According to r2SCAN, orthorhombic ZnSiN2 [Pna2_1, No. 33] has an energy of formation of -0.97 eV/atom.